Task: estimate the r2SCAN+rVV10 result for single Sr atom on freestanding pristine monolayer 1T-PtS2 (remark: not checked against measurements; assumes that the spin changes freely).
Answer: barrier to cross the sheet from its landing position 3.86 eV and activation energy for penetration of the sheet from its lowest-energy site 4.03 eV

Q: What does rev-vdW-DF2 on r2SCAN+rVV10 geometries give for one Ga atom on free-standing pristine monolayer h-BN (remark: not checked against measurements)?
A: The barrier to cross the sheet from its landing position is 7.13 eV.

Q: What does HSE06+rVV10 on r2SCAN+rVV10 geometries give for one Cr atom on free-standing 1H-MoS2 single layer with one column of S (upper and lower) substituted by O (remark: not checked against measurements; the path crosses beside the opening; assumes that the spin changes freely)?
A: The barrier to cross the sheet from its landing position is 3.51 eV.

Q: What does r2SCAN+rVV10 give for one Sn atom on substrate-free monolayer 1H-MoS2 with one vacant Mo site (remark: not checked against measurements; a trap on the path costs more to leave; leaving the opening costs more)?
A: The barrier to cross the sheet from its landing position is 0.71 eV.

Q: What does r2SCAN+rVV10 give for Sr adatom on free-standing 1H-MoS2 monolayer with a MoS_6 vacancy, one Mo removed with all six nearest S (remark: not checked against measurements; the empty opening is metastable; leaving the opening costs more)?
A: The barrier to cross the sheet from its landing position is 1.35 eV.

Q: What does HSE06+rVV10 on r2SCAN+rVV10 geometries give for single Rh atom on Se-deficient freestanding monolayer InSe, one Se atom removed from the top surface (remark: not checked against measurements; a trap on the path costs more to leave; from below, a trap on the path costs more to leave)?
A: The energy barrier for penetration through the sheet from above, measured from the landing site is 1.16 eV.

Task: estimate the r2SCAN+rVV10 result for one H atom on free-standing monolayer h-BN with a four-atom hole (one N and its three neighbours) whose 6 rim atoms are replaced by O (remark: r2SCAN+rVV10 missed the one such barrier measured).
Answer: Ea for sheet penetration from the landing site 0.11 eV, TS energy for crossing the sheet (free-atom reference) 0.03 eV, energy relative to ½ H2 (at the transition state for passing through) 2.36 eV and energy relative to an adatom on the pristine sheet (at the transition state for passing through) 0.10 eV

Q: What does RPBE on r2SCAN+rVV10 geometries give for a single Pt atom on unsupported monolayer hexagonal BN with a six-atom ring hole passivated by 6 H, one per rim atom (remark: not checked against measurements; a trap on the path costs more to leave; the highest hop lies on one face, not in the crossing)?
A: The barrier to cross the sheet from its landing position is 0.55 eV.